| Compound | Symmetry | Method | Result |
|---|---|---|---|
| F<sub>2</sub>O<sub>2</sub>Ru | P4<sub>1</sub>2<sub>1</sub>2 | DFT (r2SCAN) | unscreened intraband plasma energy 1.72 eV; smallest eigenvalue of the unscreened plasma frequency tensor 1.17 eV; lowest-energy plasmon 4.28 eV; above-plasmon transparency window width 0.00 eV; solar absorptance of an opaque sample 50 %; VLT (10 nm film) 52 % |
| GaGeLa | Cc | DFT (r2SCAN) | unscreened intraband plasma energy 2.18 eV; smallest eigenvalue of the unscreened plasma frequency tensor 2.06 eV; lowest-energy plasmon 13.97 eV; solar absorptance of an opaque sample 47 %; VLT (10 nm film) 29 %; width of the hyperbolic frequency range 0.00 eV |
| α-Ni<sub>2</sub>P<sub>2</sub>Th | - | DFT (r2SCAN) | unscreened intraband plasma energy 2.69 eV; smallest eigenvalue of the unscreened plasma frequency tensor 2.31 eV; lowest-energy plasmon 17.45 eV; solar absorptance of an opaque sample 49 %; VLT (10 nm film) 31 %; width of the hyperbolic frequency range 0.00 eV |
| Mg<sub>2</sub>Zn<sub>17</sub> | R-3m | DFT (r2SCAN) | unscreened intraband plasma energy 6.19 eV; smallest eigenvalue of the unscreened plasma frequency tensor 6.00 eV; lowest-energy plasmon 12.04 eV; −ε<sub>1</sub>/ε<sub>2</sub> at 633 nm 0.83; solar absorptance of an opaque sample 20 %; VLT (10 nm film) 10 % |
| W2Al | P-3m1 | DFT (r2SCAN) | unscreened intraband plasma energy 6.13 eV; smallest eigenvalue of the unscreened plasma frequency tensor 5.57 eV; lowest-energy plasmon 22.33 eV; solar absorptance of an opaque sample 45 %; VLT (10 nm film) 22 %; width of the hyperbolic frequency range 0.00 eV |
| Ta2Cr3Co | R-3m | DFT (r2SCAN) | unscreened intraband plasma energy 4.02 eV; smallest eigenvalue of the unscreened plasma frequency tensor 3.89 eV; lowest-energy plasmon 10.10 eV; solar absorptance of an opaque sample 38 %; VLT (10 nm film) 12 %; width of the hyperbolic frequency range 0.00 eV |
| HPtZr | P4/nmm | DFT (r2SCAN) | unscreened intraband plasma energy 5.05 eV; smallest eigenvalue of the unscreened plasma frequency tensor 4.39 eV; lowest-energy plasmon 13.35 eV; solar absorptance of an opaque sample 52 %; VLT (10 nm film) 26 %; width of the hyperbolic frequency range 0.00 eV |
| α-gold monoselenide | - | r2SCAN+rVV10 | unscreened intraband plasma energy 1.81 eV; smallest eigenvalue of the unscreened plasma frequency tensor 0.19 eV; lowest-energy plasmon 10.12 eV; solar absorptance of an opaque sample 60 %; VLT (10 nm film) 42 %; width of the hyperbolic frequency range 0.11 eV |